Within rev-vdW-DF2, the net deposition reaction HfBr4 (g) + 4 SiH4 (g) -> HfSi2 (s) + 2 SiBr2 (g) + 8 H2 (g) (remark: this method missed its lab check, putting depositions too far uphill) is found to have an electronic reaction energy of 2.95 eV, a reaction free energy with each gas at 1 bar (200 °C) of -0.09 eV, a reaction free energy with each gas at 1 bar (300 °C) of -0.66 eV and a reaction free energy with each gas at 1 bar (400 °C) of -1.25 eV.

Within rev-vdW-DF2, cyclo[CCHCHCHCHCHCHCH] adsorbed on Al/Cu-terminated η2-CuAl(001) (axes b < c < a) is found to have a net Bader charge on the adsorbate of -1.81 e, a work function change on adsorption (one adsorbate per 1.23 nm²) of 0.31 eV and a highest harmonic wavenumber of the adsorbate of 3048 cm-1.

the reactant complex of the gas-phase abstraction Ru(MeCp)2 + CH3 → Ru(cyclo[C(CH2)CHCHCHCH])(MeCp) + CH4 (calculated as a doublet) was studied in PBE0-D3(BJ)//ωB97X-D3(BJ) (remark: not checked against measurements), where its enthalpy at 298 K relative to the separated reactants equals -1.2 kJ/mol.

Within RPBE on r²SCAN geometries, vacancy-mediated migration of Co in titanium monosilicide (space group Pnma) (on the Si site, paired with a V_Si, axes b < c < a) (remark: not checked against measurements; activation energies built on it missed their lab check) is found to have a migration barrier (along [010]) of 2.65 eV, a upper bound on the migration barrier (in all three dimensions) of 2.78 eV and a top of the highest hop in which the guest moves (above the lowest guest-vacancy pair) of 1.03 eV.

the aqueous equilibrium [Pb(C2O4)(H2O)2] + C2O4²⁻ ⇌ [Pb(C2O4)2]²⁻ + 2 H2O (ligand, in any protonation state: oxalate) was studied in ωB97M-V/C-PCM//B3LYP-D4 with no outer waters (remark: the same calculation in ωB97M-V/SMD missed its lab check), where its log10 of the binding constant at 25 °C equals 14.4.

the reaction Ir(cyclo[C(CH2)CHCHCHCH])(chd)* → Ir(chd)* + cyclo[C(CH2)CHCHCHCH]* on Ir(100) (chd: 1,3-cyclohexadiene) was studied in harmonic transition-state theory on r²SCAN+rVV10//rev-vdW-DF2 (remark: the same calculation in rev-vdW-DF2 missed its lab check on barriers; an adsorbate's ring lies on the surface, and has nearly left its metal; the barrier may be far too high, as the path may not begin at the reactant's lowest pose), where its log10 of the forward rate constant in s⁻¹ (200 °C) equals -0.5, its log10 of the forward rate constant in s⁻¹ (300 °C) equals 1.7 and its log10 of the forward rate constant in s⁻¹ (400 °C) equals 3.3.

perovskite SrZrO3 with 1 Zn for Sr in 8 formula units (stress-free, space group Pm, pseudocubic axes a ≤ b ≤ c, single domain at 0 K and fixed strain) was studied in LDA (remark: the same calculation in r2SCAN+rVV10 missed its lab check), where its lowest principal static permittivity equals 26.0, its middle principal static permittivity equals 29.2 and its highest principal static permittivity equals 30.6.

Within RPBE, Ti at the coincidence interface of Ir(111) with Ti(0001) (interfacial solute density of one atom per 1.02 nm², 16:13 surface cells in coincidence at 13.9°, titanium layer strained by 2.7% and 2.7%) (remark: the same calculation in r2SCAN missed its lab check; an idealized interface, with no sites tried inside the Ti; the interface's composition is only metastable; the conductor would break within itself first) is found to have a Rice-Wang change in the work of separation per solute atom (negative if embrittling) (solute on the Ir fracture surface) of -0.43 eV.

Interstitial Co in HfZrO4 (space group P-1) (an ordered alloy) was studied in HSE06 (remark: a lower state may be missing; less sure for a partly filled d or f shell; the host's gap may be too narrow; this method missed its lab check), where its transition level above valence band (+3/+2) equals 1.20 eV, its transition level below conduction band (+3/+2) equals 4.25 eV, its transition level above valence band (+2/+1) equals 3.08 eV, its transition level below conduction band (+2/+1) equals 2.37 eV, its transition level above valence band (+1/0) equals 4.51 eV and its transition level below conduction band (+1/0) equals 0.93 eV.

Within HSE06, a V_O–2H complex near the o-HfO2(100)/a-SiO2 interface (in orthorhombic HfO2, 0.7 Å from interface 1) (remark: one site in one model; not checked against measurements) is found to have a binding energy (positive if bound) relative to 2 free H atoms (charge +1 before and after) of 4.66 eV, a binding energy (positive if bound) relative to 2 free H atoms (charge 0 before and after) of 5.88 eV and a binding energy (positive if bound) relative to 2 free H atoms (Fermi level at the CBM of orthorhombic HfO2) of 6.21 eV.

The band of the umbrella of CH3 bonded to N (mixed with the antisymmetric deformation of CH3 bonded to Si; 2 modes per cell) at the reacting site after the step SiMe3(NMe2) → SiMe3* + NMe2* on bare MgO(100) (1.4 nm² cell) was studied in r²SCAN+rVV10 (remark: not checked against measurements; the product may have lower forms), where its infrared intensity (per cell, field normal to the surface) equals 4.5 km/mol.

Sc on Si's site next to interstitial F in 4H-SiC (space group P63mc) (4H polytype, charge +1, spin 1/2, on the quasi-cubic site of Si, about Cs symmetry, nucleus: Si with 4 C at 1.86 to 1.89 Å, 4.47 Å from the atom with the most spin, mean of 2 alike) was studied in r²SCAN on HSE06 geometries, where its net spin on the atom (in its Voronoi cell) equals 0.010 electrons.

Within PW6B95-D3(BJ)//ωB97X-D3(BJ), the product complex of the gas-phase ligand exchange Sb(N(CH3)2)3 + Si2H6 → SbH(N(CH3)2)2 + CH3N(CH3)SiH2SiH3 (singlet) (remark: not checked against measurements) is found to have an enthalpy at 298 K relative to the separated reactants of -57.1 kJ/mol.

Within r2SCAN, Ge on Si's site near the interface of SiO2 on the polar faces of 4H-SiC (1.1 Å into the amorphous SiO2 from interface 2, the C face, (000-1), of 4H-SiC against SiO2, at a site bonded to 1 C + 3 O, Fermi level at the VBM of 4H-SiC, against Ge and Si) (remark: one site in one model; not checked against measurements) is found to have a formation energy (charge 0) of 3.46 eV.

the O penetration TS at NbSi2(10-12) (Si-terminated) (O loading 9.8 atoms/nm² (10 per cell), one atom—the most weakly bound—between its preferred sites ≤ 2.15 Å and 2.15–4.3 Å deep, rest of the layer on the surface) was studied in rev-vdW-DF2 (remark: the layer reconstructs the surface, and other reconstructions may be lower), where its height of O above the clean surface's top atoms equals -2.91 Å, its distance from O to the nearest Si equals 1.69 Å, its distance from O to the nearest Nb equals 1.99 Å, its distance from O to the nearest other O of the layer equals 3.39 Å and its Bader charge of O equals -1.50 e.

Within RPBE//rev-vdW-DF2, the formation of Mo(NH)* and HCl* from Mo(HCl)(NH)* on the Mo/N-terminated (001) facet of β-phase Mo2N is found to have an activation barrier from the adsorbed reactant of 0.43 eV.

Within ωB97M-V//r²SCAN+rVV10, the reaction O-H* + ZnEt2 → O-ZnEt* + C2H6 (first ligand exchange) on a-Al2O3 surface, OH coverage 7.2 nm⁻² (surface supercell of 1.11 nm²) (remark: r2SCAN+rVV10 missed its lab check on barriers; one patch of a glass that a learned potential made) is found to have an activation barrier (from the adsorbed state) of 0.55 eV, a transition-state energy (relative to the separated reactants) of -0.58 eV, a reverse barrier (from the adsorbed products) of 1.79 eV and an overall barrier (largest rise from any state to a later one, desorption included) of 0.55 eV.

The reaction C2H5* + H* → C2H6(g) (recombinative desorption) at two bonded surface atoms (Al-C2H5 and As-H) on otherwise uncovered (110) surface of AlAs (surface supercell of 1.36 nm²) was studied in r²SCAN+rVV10, where its zero-point correction to the activation barrier equals -0.06 eV and its zero-point correction to the reaction energy (to the separated products) equals 0.07 eV.

the aqueous cleavage of the Si-N bond of SiF3-NHSiF3 (a cluster model of silicon nitride) by HF with H3O⁺ (3 further explicit waters, etchant at 1 mol/L, its parts already together, associative path) was studied in B3LYP-D4/C-PCM (remark: this method missed its lab check; rough, as its top isn't a saddle; ωB97M-V's Si-N barriers are far below those from measured etch rates), where its Gibbs energy rise at 25 °C (between the two points that set ωB97M-V's barrier) equals 21.4 kJ/mol.

A surface O atom (bonded to 3 In, and to In of the adsorbate; 0.4 Å below the adsorbate-free surface's top heavy atom) beside the adsorbed product of the step O-H* + InMe3 → O-InMe2* + CH4 on hydroxylated cubic bixbyite In2O3(111) (3.4 bridging OH/nm²) (at a coverage of 0.56/nm²) was studied in r²SCAN+rVV10 (remark: the product may have lower forms), where its shortest bond length O-In equals 2.15 Å, its longest bond length O-In equals 2.30 Å and its bond length O-In (to the adsorbate) equals 2.15 Å.

The N_{O}–Ba_{Hf} complex in monoclinic hafnium oxide (space group P21/c) (charge-state-specific ground-state geometry) was studied in DD-r²SCAN (remark: not checked against measurements), where its lowest principal value of the elastic dipole (positive if it expands the crystal) (charge +3, Fermi level at the valence band top) equals 13.2 eV, its middle principal value of the elastic dipole (positive if it expands the crystal) (charge +3, Fermi level at the valence band top) equals 24.4 eV and its highest principal value of the elastic dipole (positive if it expands the crystal) (charge +3, Fermi level at the valence band top) equals 37.8 eV.

Within r²SCAN+rVV10, the reaction ZrCl4 → ZrCl3* + Cl* (dissociative adsorption) on bare amorphous InGaZnO4 (1.16 nm² cell) (remark: this method missed its lab check on barriers; one patch of a glass that a learned potential made) is found to have an activation barrier (from the adsorbed state) of 0.44 eV, a transition-state energy (relative to the separated reactants) of -3.35 eV and a reverse barrier of 0.09 eV.

Within ωB97M-V//r²SCAN+rVV10, the ligand transfer F* + B(CH3)3 → CH3* + BF(CH3)2, which hands CH3 to a top Hf atom (originally bonded to 6 F) on amorphous HfF4 model (cell area 1.39 nm²) (remark: not checked against measurements; one site of one small amorphous model) is found to have an adsorption energy before reaction (negative if bound) of -0.42 eV, a reaction energy (from the separated reactants to the separated products) of 0.70 eV, a reaction energy (from the separated reactants to the adsorbed products, before desorption) of 0.01 eV and a desorption energy of the gaseous product of 0.69 eV.

Within BEEF-vdW on rescaled rev-vdW-DF2 geometries, ε-TaN(10-11), N-terminated, with one N at 0.8 Å depth replaced by S (off-site relaxation of S) (remark: the same calculation in rev-vdW-DF2 missed its lab check on pure metals) is found to have a substitution energy (S taken from gaseous H2S minus H2, N returned to gaseous NH3 minus 3/2 H2) of -0.69 eV and a segregation energy (from the like site 4.8 Å deep, negative if this site is favored) of -3.40 eV.

Within r²SCAN+rVV10, the reaction W(CO)5* → W(CO)4* + CO* (further dissociation; following W(CO)6 → W(CO)5* + CO*; the grafted W is bonded to four Cu of the surface) on bare Cu(111) (0.88 nm² cell) is found to have a W-C distance at the transition state (a bond that the reaction breaks) of 3.19 Å and a lower bound on the transition state's imaginary frequency of 34 cm-1.

A Ga atom (bonded to 4 O; 3.66 Å from the defect) at an O vacancy holding two H (charge 0; as two H on metals; the missing O was bonded to 3 Ga; nearest metals Ga at 1.7 Å, Ga at 2.1 Å, Ga at 2.9 Å, Ga at 3.2 Å and Ga at 3.5 Å) in Ga2O3 with an amorphous structure was studied in r2SCAN (remark: not checked against measurements; a learned potential made the glass; with the core hole its sign may differ), where its initial-state Ga 1s binding-energy shift (relative to its element's mean in the defect-free film) equals -0.78 eV and its initial-state Ga 1s binding-energy shift (relative to the same atom without the defect) equals -0.18 eV.

Within r2SCAN, AlN:Y (P63mc, [Y] = 1.3×10²¹ cm⁻³, 2.78% of Al sites) (neutral dopants arranged periodically, fixed undoped r2SCAN cell, without spin-orbit interaction) (remark: not checked against measurements) is found to have a shift of the valence band edge on doping (aligned at the host's cores) of -0.043 eV, a spectral weight kept by the valence band edge of 95 %, a share of the valence band edge on Y of 2.9 %, a shift of the conduction band edge on doping (aligned at the host's cores) of -0.038 eV, a spectral weight kept by the conduction band edge of 96 % and a share of the conduction band edge on Y of 2.9 %.

the aqueous cleavage of the Si-O bond of Si(OH)2F-OSiH3 (a cluster model of SiO2) by water (4 further explicit waters, in pure water, associative path) was studied in r²SCAN-D4/SMD//B3LYP-D4 (remark: this method missed its lab check; in ωB97M-V/SMD it lies below a neighboring minimum, so is no barrier from that side), where its Gibbs energy of the second transition state relative to the separated reactants (H transfer, 25 °C) equals 28.2 kJ/mol.

The reaction Zr* + 4 F* + 4 Htfac(g) → Zr vacancy + Zr(tfac)4(g) + 4 HF(g) (tfac = trifluoroacetylacetonate) at a top Zr atom (originally bonded to 6 F) on (100) surface of β-ZrF4 (cell area 1.54 nm²) was studied in ωB97M-V//r²SCAN+rVV10 (remark: r2SCAN+rVV10 missed its lab check on which materials etch), where its overall reaction energy per atom removed equals 2.87 eV.

Within HSE06, interstitial Si near the interface of HfO2/SiO2 on Si(001) (2.2 Å into the amorphous SiO2 from interface 2, the first interface of SiO2 with HfO2, bonded to 4 O at charge +2, bonded to 2 O at charge 0, Fermi level at the VBM of Si, against Si) (remark: one site in one model; includes a wider rearrangement of the stack; the defect moves or rebonds away from this site; not checked against measurements) is found to have a formation energy (charge 0) of 2.23 eV.

the gas-phase ligand exchange Ti(N(CH3)2)2Cl2 + AlCl3 → Ti(N(CH3)2)Cl3 + Al(N(CH3)2)Cl2 was studied in PW6B95-D3(BJ)//ωB97X-D3(BJ) (remark: not checked against measurements), where its reaction enthalpy at 298 K equals 0.4 kJ/mol.

One He atom in amorphous MgAl2O4 (at one cell's lowest site, centred 2.48 Å from the nearest atom of the undisturbed glass, closest contact He to O 2.54 Å) was studied in r²SCAN on r²SCAN+rVV10 geometries (remark: not checked against measurements; a learned potential made the glass), where its solution energy (from the free gas, negative if bound) equals 0.23 eV.